Simulation summary

Formula	Space group	Theory	Result	measured
NaCl-type SnSe	-	r²SCAN+rVV10	density 6.13 g/cm³; energy above competing phases 40 meV/atom; cohesive energy 3.52 eV/atom; states at Fermi level 0.01 per eV per atom	SnSe (Pnma): cohesive energy = 619 kJ/mol (heats of formation); SnSe (orthorhombic distorted rock salt, Pnma): density = 6.18 g/cm³ (300 K)
Dy₂Cu₂Ge₃	Cmcm	r2SCAN meta-GGA	density 8.83 g/cm³; energy above competing phases 8 meV/atom; states at Fermi level 0.21 per eV per atom	-